Simulation summary

| Formula | Space group | Case | Theory | Remark | Result | lab value |
|---|---|---|---|---|---|---|
| Bi4P4TeS5 | P2/m, no. 10 | - | r2SCAN meta-GGA | - | D(E) averaged from about 0.4 eV below to about 0.4 eV above EF 0.317 states/eV per atom | - |
| Sb | - | (0001) slab, about 15 Å thick | DFT (PBEsol) | - | workfunction 4.33 eV | - |
| SiO2 | Pna2_1, no. 33 | (1 0 0)-oriented surface, 10.2 Å film | DFT (PBEsol) | - | surface formation energy 2.05 J m⁻² | SiO2 (amorphous): mean surface energy = 0.26 J/m² (296 K, total surface energy, anhydrous, heat of solution) |
| TaC | - | (110) slab, about 8 Å thick, with Ti for the outermost Ta | DFT (PBEsol) | doubtful | D(E) averaged from about 0.2 eV below to about 0.2 eV above EF 0.368 states/eV per atom | - |
| Co5Pd | Cm, no. 8 | neutral cobalt-site vacancy (site 4 of 5), 36-atom cell, Pd-rich | PET-OMat-S (machine-learned potential) | - | formation enthalpy 1.79 eV | - |
| Ge3Sn2SiN8 | Pm, no. 6 | - | DFT (PBE) | - | mean Si–neighbor distance (4 nearest neighbors) 1.806 angstrom; mean Sn–neighbor distance (4 nearest neighbors) 2.022 angstrom | - |
| TiNbCN | R3m, no. 160 | neutral niobium-site vacancy, 28-atom cell, from the pure elements | PET-OMat-S (machine-learned potential) | - | formation enthalpy 3.23 eV | - |
| LiOsO3 | R-3c, no. 167 | (11-20)-oriented surface, 7.6 Å film | r²SCAN+rVV10 | - | surface formation energy 1.68 J m⁻² | - |
| ThRu2Ge2 | I4/mmm | - | DFT (PBEsol) | without LO-TO splitting | maximum zone-center phonon frequency (no LO-TO splitting) 290 cm⁻¹ | - |
| rock-salt NbC | Fm-3m | (110) surface, 11.0 Å film | WC | - | D(E) averaged from about 0.2 eV below to about 0.2 eV above EF 0.384 states/eV per atom | - |
| LiAgF2 | P6_3/mmc, no. 194 | (11-20)-oriented surface, 7.3 Å film | DFT (PBEsol) | - | ionization potential 6.17 eV | - |
| β-MoTe2 | - | two-dimensional crystal, 2 layers | PBE+D3(BJ) | - | cleavage energy 0.61 J m⁻² | - |
| CdZnCl4 | C2/m, no. 12 | - | PBE+D3(BJ) | - | unit-cell parameter a 15.78 angstrom; unit cell dimension b 3.692 angstrom; c lattice constant 11.93 angstrom; density 3.826 g cm⁻³; average nearest-neighbor distance ⟨dNN⟩ 2.513 angstrom; ∠(a, c) of the conventional cell 127.0 deg | - |
| ZrTiTe4 | - | sheet | revPBE | - | workfunction 4.70 eV | - |
| WMoSe4 | Cm, no. 8 | two-dimensional crystal, 1 layer | HSE06@PBE | - | ionization potential 5.34 eV | - |
| alpha-SnO | P4/nmm, no. 129 | antimony substitutional on tin, 25% Sb | r²SCAN+rVV10 | - | D(E) averaged from about 0.4 eV below to about 0.4 eV above EF 0.187 states/eV per atom | - |